Calculated properties

We ran r2SCAN on HSE06 geometries on Tc on Ga's site in InGaZnO4 (P2/m) (Ga and Zn ordered in rows, charge +2, spin 1, about Cs symmetry, nucleus: Tc with 5 O at 1.78 to 2.10 Å, part of the defect and with the most spin) and found that its net spin on the atom (in its Voronoi cell) is 1.442 electrons.
When a Hf atom (in C4H13HfN2O; bonded to O and 2 N, and to 2 O of the surface) of the adsorbed product of the step O-Hf(NMe2)3* + H2O → O-Hf(NMe2)2(OH)* + HNMe2 (earlier: Hf(NMe2)4 binds at O-H and loses NMe2 as HNMe2) on hydroxylated monoclinic HfO2 (-111) facet with 2.3 terminal OH and 2.3 μ-OH groups per nm² (coverage 0.76 × 10¹⁴ cm⁻²) is calculated with r2SCAN+rVV10 (remark: the product may have lower forms), the bond length Hf-O is 1.94 Å, the shortest bond length Hf-N is 2.16 Å, the longest bond length Hf-N is 2.18 Å, the shortest bond length Hf-O (to the surface) is 1.93 Å, the longest bond length Hf-O (to the surface) is 2.15 Å and the height above the adsorbate-free surface's top heavy atom is 0.8 Å.
When a Cl atom (in Cl4Ta; bonded to Ta, and to Ir of the surface; Cl-Ta 2.79 Å, Cl-surface Ir 2.37 Å) of reacted TaCl5 (split into Cl4Ta (on Ir and O) and Cl (on Ir)) on Ir(111) surface with a 1/4 ML (2×2) oxygen overlayer in fcc hollow sites (coverage 0.98 × 10¹⁴ cm⁻²) is calculated with r2SCAN ΔSCF on r2SCAN+rVV10 geometries (remark: not checked against measurements; other products may be lower), the core-level Cl 2p3/2 binding-energy shift (relative to Cl bonded to Ta in gaseous TaCl5, the mean over its unlike such atoms, after adding the adsorbate-free surface's work function) is -2.71 eV, the initial-state part of the Cl 2p3/2 shift (relative to Cl bonded to Ta in gaseous TaCl5, the mean over its unlike such atoms, after adding the adsorbate-free surface's work function) is -0.14 eV and the final-state (screening) part of the Cl 2p3/2 shift (relative to Cl bonded to Ta in gaseous TaCl5, the mean over its unlike such atoms, after adding the adsorbate-free surface's work function) is -2.57 eV.
When Al(CH3)Br(ads) → AlBr(ads) + CH3(ads) on γ-TiAl(110) with Al termination is calculated with r2SCAN+rVV10//rev-vdW-DF2 (remark: the same calculation in rev-vdW-DF2 missed its lab check; the slab's lower magnetic state isn't used), the activation barrier from the adsorbed reactant is 0.42 eV.
When the fcc Cu Σ13 (431)[-111] symmetric tilt GB with H at the boundary (solute coverage 1.02 atoms/nm²) is calculated with PBEsol (remark: the same calculation in r2SCAN missed its lab check), the segregation energy from its most stable site in bulk Cu (negative if bound) (most stable site) is -0.18 eV.
When a C atom (in C2H4; bonded to 2 H and C, and to Si of the surface) of reacted C2H4 (turned into C3H7 (with CH3 from the slab, on Si)) on amorphous SiO2 with 4.1 Si-CH3 per nm² (coverage 0.69 per nm²) is calculated with r2SCAN ΔSCF on r2SCAN+rVV10 geometries (remark: its lab check passed, but had no case like this; one small patch, and a learned potential made the glass; other products may be lower), the core-level C 1s binding energy (from the vacuum level of the adsorbate-free surface, calibrated to one measured line) is 289.35 eV.
We ran r2SCAN+rVV10 with HSE06 band edges on the Cr_i defect in 2H-WSe2 (P63/mmc) (remark: a lower state may be missing; a further charge may be stable) and found that its lowest stable charge is 0.00 e.
When an O atom (bonded to 2 Zr at 1.99 to 2.16 Å and 1 Ti at 2.03 Å; 2.0 Å into the amorphous ZrO2 from the electrode's outer plane) in a stack of a-ZrO2 between two TiN(001) contacts is calculated with LAK ΔSCF on r2SCAN geometries (remark: atoms' shifts narrowly missed their lab check; one small model of the interface; the stack has a lower, rebuilt form; the oxide's binding energies are probably too high), the core-level O 1s binding energy (from the Fermi level, calibrated to one measured line) is 530.47 eV.
When the gas-phase reaction Zr(GeH3)(NMe2)3 → Zr(NMe2)3 + GeH3 is calculated with PBE0-D3(BJ) (remark: not checked against measurements), the bond dissociation enthalpy at 298 K is 276.3 kJ/mol and the reaction entropy at 298 K and 1 bar is 164 J/(mol K).
When In–As oxidation by Br2(aq) in InAs modeled as the In(OH)2(H2O)-AsH2 cluster (alternative path (not the lowest found) via multi-step oxidation, 3 extra explicit waters, 1 M etchant) is calculated with ωB97M-V/SMD//B3LYP-D4 (remark: this method missed its lab check; rough, as a constrained structure stands in for a saddle; the metal has fewer neighbors than in many solids, so may react far more easily than its film; the metal may hold too few waters; ωB97M-V's barriers on metals are below measured ones), the Gibbs energy barrier at 25 °C (largest rise from the reactants or any minimum reached first) is 23.3 kJ/mol.
We ran PBEsol on hcp Ru Σ7 (21-30)[0001] symmetrical tilt grain boundary with B impurity (A = 0.61 nm² per solute) (remark: the same calculation in r2SCAN missed its lab check) and found that its segregation energy from an interstitial site in bulk Ru (negative if bound) (most stable site) is -2.08 eV.
When Ti on Al's site in Al3Zr (I4/mmm) (the 4c Al site, D023 structure) is calculated with r²SCAN (remark: not checked against measurements; it's magnetic in only some functionals), the formation energy relative to that of Ti's most stable site (extreme Al-rich limit, where a native defect costs no energy) is 3.70 eV, the formation energy relative to that of Ti's most stable site (extreme Zr-rich limit, where a native defect costs no energy) is 0.71 eV and the formation energy relative to that of Ti's most stable site (chemical potentials midway between their two extremes) is 1.83 eV.
When the formation of SiCl3* and an adsorbed hydrogen atom from SiHCl3* on silicon-terminated C49-type TiSi2(021) (Miller indices for a < c < b) is calculated with harmonic transition-state theory on optB88-vdW//rev-vdW-DF2 (remark: the same calculation in rev-vdW-DF2 missed its lab check on barriers), the log10 of the forward rate constant in s⁻¹ (200 °C) is 9.6, the log10 of the forward rate constant in s⁻¹ (300 °C) is 10.0, the log10 of the forward rate constant in s⁻¹ (400 °C) is 10.3, the log10 of the backward rate constant in s⁻¹ (300 °C, per site at unit coverages) is 3.3 and the log10 of the reaction probability per collision from the gas (300 °C) is -2.4.
When a substrate-free ZrO2 film 8 cation layers thick, cut parallel to the (100) plane of the tetragonal P42/nmc crystal (indexed with a = 3.6 Å, b = 3.6 Å, c = 5.2 Å, O adatoms in a peroxo configuration, 3 per 37 Å² cell on each face) is calculated with r2SCAN+rVV10 (remark: the same calculation in HSE06 missed its lab check; it may have no barrier to the lower form; only metastable; the k-mesh can miss a band edge), the ionisation energy (from the bulk band edge, mean of both faces) is 6.86 eV.
When the Σ3 (111)[1-10] symmetric tilt grain boundary in CsCl-type RuAl is calculated with PBEsol + Landauer transport (remark: the same calculation in r2SCAN missed its lab check on pure metals' clean boundaries), the specific resistance is 1.49 fΩ m², the mean electron reflection probability is 67.4 % and the Landauer conductance per area is 0.4509 ×10¹⁵ S/m².
When Mg2Ni3P (R-3m) is calculated with RPBE (remark: not checked against measurements), the Fermi surface area summed over both spins is 28.7 Å⁻², the mean Fermi velocity is 4.94 ×10⁵ m/s and the density of states at the Fermi level is 0.587 states/(eV atom).
We ran TASK on r2SCAN+rVV10 geometries on a slab of Pca2_1 HfO2(111) in contact on both sides with the (111) surface of short-circuited platinum electrodes (thickness 6 cation planes, fcc-Pt strained in plane to the ferroelectric, atomically sharp interfaces, monodomain, polarization with respect to the cubic fluorite phase) (remark: not checked against measurements; an electrode reconstructed) and found that its out-of-plane electric field in the film (negative if it opposes the polarization) is 0.8 MV/cm.
When the reaction Si-O + H2S → Si-SH + H-O of one molecule with one Si-O bond in organosilica glass (SiCOH) with Si:CH3 = 3:2 (model composition Si27C18O45H54) (attack on Si bonded to 4 O, cleaving one typical 1.62 Å bond to O that bridges 2 Si at 139°) is calculated with PBE0-D3(BJ) on r2SCAN+rVV10 geometries (remark: barely checked against measurements; the glass is a bond-switching model; probably about 0.2 eV too low, to judge by coupled cluster on molecules), the transition-state energy (relative to the free gas and the empty glass) is 1.81 eV and the activation barrier (from the molecule's lowest state beside the bond) is 2.23 eV.
When an O atom (neighbours Ga at 1.84 Å (which has 3 O), Ga at 1.86 Å (4 O), Zn at 1.87 Å (4 O); 2.96 Å from the defect) at an O vacancy (charge 0; the missing O was bonded to 3 Ga; nearest metals Ga at 1.5 Å, Ga at 1.6 Å, Ga at 2.2 Å, Ga at 3.4 Å and Ga at 3.7 Å) in amorphous Ga-Zn mixed oxide with a molar Ga-to-Zn ratio of 5:1 is calculated with HSE06 on r2SCAN geometries (remark: such values missed their lab check; a learned potential made the glass), the quadrupole coupling C_Q of ¹⁷O is 5.45 MHz and the field-gradient asymmetry η is 0.44.
When NiAl (Pm-3m) (shear plane (112), shear direction [-1-11], remaining stresses zero) is calculated with PBEsol, the true shear stress (at 42% shear strain) is 8.26 GPa and the true shear stress (at 45.5% shear strain) is 8.15 GPa.
When the W_Al defect in corundum (Al2O3) (charge state +3, free-carrier scattering neglected, defect concentration 1 × 10²⁰ cm⁻³, directionally averaged) is calculated with HSE06 (partly with r2SCAN force constants) + T-matrix and Boltzmann transport (remark: the same calculation in r2SCAN missed its lab check on dopants that give free carriers), the lattice thermal conductivity at 300 K (with only the defect's mass change) is 26.6 W/(m K).
When RhI3 (C2/m) is calculated with rev-vdW-DF2, the highest phonon frequency, without LO-TO splitting is 210 cm-1, the zero-point energy is 0.022 eV/atom and the vibrational entropy at 298 K per mole of formula units is 174.1 J/(mol K).
We ran HSE06 on r2SCAN geometries on an O atom (bonded to 1 Ga and 2 Zn; 3.82 Å from the defect) at an O vacancy holding two H (charge +2; as one H on metal and a hydroxyl; the missing O was bonded to 1 In, 1 Ga and 2 Zn; nearest metals Ga at 1.7 Å, Zn at 2.1 Å, Zn at 2.3 Å, In at 2.8 Å and Ga at 3.5 Å) in In-Ga-Zn oxide (amorphous, 1:3:2 metal atomic ratio) (remark: such values missed their lab check; a learned potential made the glass) and found that its quadrupole coupling C_Q of ¹⁷O is 5.31 MHz.
We ran LAK on r2SCAN geometries on an O atom (bonded to 2 In and 1 Zn; 3.39 Å from the defect) at an O vacancy (charge 0; the missing O was bonded to 4 In; nearest metals In at 1.7 Å, In at 1.9 Å, In at 2.4 Å, In at 2.7 Å and In at 3.6 Å) in In-Ga-Zn oxide (amorphous, 2:1:1 metal atomic ratio) (remark: such values missed their lab check; a learned potential made the glass) and found that its quadrupole coupling C_Q of ¹⁷O is -3.18 MHz.